| formula | symmetry | system | method | remark | result |
|---|---|---|---|---|---|
| tetragonal Zr4Pd4In2BiSb | I-4, #82 | +1.5% equibiaxial strain in (001), other strain components zero | PET-OMAD-S (machine-learned potential) | - | ΔE vs. the undeformed cell 7.495 meV atom⁻¹; half-trace of the in-plane stress tensor (compression negative) 3.632 GPa |
| NaBaTiBiO6 | F-43m | -1% biaxial strain in the (001) plane | SCAN+rVV10 | - | ΔE vs. the undeformed cell 3.346 meV atom⁻¹; half-trace of the in-plane stress tensor (compression negative) -3.689 GPa |
| tetragonal FeSn2 (iron distannide) | I4/mcm, #140 | ε_biax = -0.8% in the (001) plane | r2SCAN+rVV10 | doubtful | ΔE vs. the undeformed cell 1.426 meV atom⁻¹; half-trace of the in-plane stress tensor (compression negative) -1.527 GPa |
| ilmenite nickel titanium oxide | - | -1% [0001] uniaxial strain | MACE-MPA-0 (machine-learned potential) | - | ΔE vs. the undeformed cell 0.665 meV atom⁻¹; axial stress under uniaxial loading (tensile positive) -2.031 GPa |
| thortveitite-type indium pyrosilicate | - | ε_biax = -4.5% in the (010) plane | r²SCAN | - | ΔE vs. the undeformed cell 41.82 meV atom⁻¹; half-trace of the in-plane stress tensor (compression negative) -12.03 GPa |
| Pt6AgAu | P4/mmm | +3% biaxial strain in the (001) plane | r2SCAN-L | doubtful | ΔE vs. the undeformed cell 13.72 meV atom⁻¹ |
| monoclinic C3H9ClSi | P2_1/m, #11 | ε_biax = +1% in the (100) plane | r2SCAN+D3(BJ) | - | ΔE vs. the undeformed cell 0.113 meV atom⁻¹; half-trace of the in-plane stress tensor (compression negative) 0.154 GPa |
| monoclinic NbAs2 (niobium diarsenide) | C2/m, #12 | +2.4% equibiaxial strain in (001), other strain components zero | r²SCAN | - | ΔE vs. the undeformed cell 19.66 meV atom⁻¹; half-trace of the in-plane stress tensor (compression negative) 7.019 GPa |